Calculated properties

| Crystal | Space group | System | Theory | Surface energy [J m-2] |
|---|---|---|---|---|
| Co$_5$GaMn$_4$ | P4/mmm | (102) facet | DFT-r2SCAN | 2.18 |
| O$_6$SnTi$_2$ | P$\bar{3}$1m | (10$\bar{1}$1) facet | r2SCAN+U+rVV10 | 1.20 |
| RuTa$_5$ | C2/m | (101) facet | DFT-r2SCAN | 2.72 |
| Hf4Se | I-42d | (001) surface | DFT-r2SCAN | 1.57 |
| AgAuPd$_2$ | R3m | (10$\bar{1}$7) facet | DFT-r2SCAN | 1.28 |
| B$_3$Co$_{10}$Ga | Fm$\bar{3}$m | (111) facet | DFT-r2SCAN | 2.23 |
| CuSn$_3$Zr$_5$ | P6$_3$/mcm | (10$\bar{1}$0) facet | DFT-r2SCAN | 1.44 |
| ordered AgCuAl$_2$Te$_{3.75}$S$_{0.25}$ | P1 | (012) facet | DFT-r2SCAN | 0.36 |
| ordered ThMg$_{1.5}$Cd$_{0.5}$ | P6$_3$/mmc | (10$\bar{1}$2) facet | r2SCAN+rVV10 | 1.25 |
| Hf$_{14}$O$_{32}$TaZr | P1 | (10$\bar{2}$) facet | DFT-r2SCAN | 1.58 |
| ScNi2 | Fd-3m | (110) surface, no spin | DFT-r2SCAN | 2.12 |
| O$_8$Si$_2$V$_3$ | Cmce | (011) facet | DFT-r2SCAN | 1.74 |